First-principles data

RPBE on rescaled r2SCAN geometries gives a freestanding 0.87-nm-thick (111)-oriented thin film of TiSi2 (#70) (with a the shortest axis and c the longest, 14 atomic layers, both faces Si-terminated and cut 0.28 Å above the next Si layer, with 4.4 N atoms/nm² adsorbed in an ordered layer on the top face, 300 K, current along [10-1]) (remark: not checked against measurements) a ballistic conductance per width of 4.00 G₀/nm, a ballistic conductance per cross-sectional area of 0.354 ×10¹⁵ S/m², a ratio to the bulk's ballistic conductance per area of 0.614 and a ratio to the bulk's conductivity (at the same constant relaxation time) of 0.250.